{"formula": "NH₂- and H-passivated Si(100)-2×1 with one of each per dimer, lined up on opposite sides of the dimer row", "case": "reaction N-H* + Si2Cl6 → N-Si(SiCl3)Cl2* + HCl (first ligand exchange; SiCl3 = trichlorosilyl), 1.18 nm² cell", "xc": "r2SCAN+rVV10", "transition-state shift in the cell's outward dipole with respect to the surface before the reaction step [e Å]": -0.59, "Hirshfeld net atomic charge of the reacting hydrogen in the activated complex [e]": 0.08, "Hirshfeld net atomic charge of the reacting silicon in the activated complex [e]": 0.27, "Hirshfeld net atomic charge of the reacting chlorine in the activated complex [e]": -0.14, "Δμz per cell (z outward, surface after the step minus surface before, any gaseous product removed) [e Å]": -0.27}
{"formula": "amorphous SiO2 with 4.1 OH per nm²", "case": "etch step (*O)SiCl3 + HF(g) → *OH + SiCl3F(g) (HF breaking the last Si-O back bond; once the site has reacted with 2 HCl), at the Si that starts bonded to O at 1.61, Cl at 2.01, Cl at 2.03 and Cl at 2.04 Å, whose 1.61 Å bond breaks, 1.45 nm² cell", "xc": "r2SCAN+rVV10", "remark": "one patch of a glass that a learned potential made; one site of one small amorphous model; the surface is metastable, as it has a lower form", "outward surface dipole change per cell from before to after the step, with any gas-phase product removed [e Å]": -0.06}
{"formula": "H-terminated Si₀.₅Ge₀.₅(100)-(2×1) with one H per dimer atom", "case": "etch step (*Ge)2(*SiH)GeH + Br(g) → (*Ge)2(*SiH)Ge• + HBr(g) (Br• taking H), 1.22 nm² cell", "xc": "r2SCAN+rVV10", "remark": "one random arrangement of the alloy", "outward surface dipole change per cell from before to after the step, with any gas-phase product removed [e Å]": -0.02}
{"formula": "amorphous Si3N4 with 4.3 NH2 and 4.3 NH per nm²", "case": "etch step (*N)2SiF2 + HF(g) → (*N)SiF3 + *NH (HF breaking the Si-N back bond, with a neighbouring group of the surface as the proton's relay; once the site has reacted with 1 HF), at the Si that starts bonded to F at 1.59, F at 1.60, N at 1.72 and N at 1.73 Å, whose 1.73 Å bond breaks, 1.16 nm² cell", "xc": "r2SCAN+rVV10", "remark": "its edge-sharing tetrahedra may be unusually reactive; one patch of a glass that a learned potential made; one site of one small amorphous model; the surface is metastable, as it has a lower form", "change in outward dipole moment per cell from the initial surface to the adsorbed products [e Å]": 0.03}
{"formula": "hydrogen-terminated germanium (111) with one Ge-H bond per top-layer atom", "case": "etch step (*Ge)SiH2F + H(g) → *Ge• + SiH3F(g) (H• breaking the last Si-Ge back bond, from the Si side), 1.25 nm² cell", "xc": "r2SCAN+rVV10", "outward surface dipole change per cell from before to after the step, with any gas-phase product removed [e Å]": 0.04}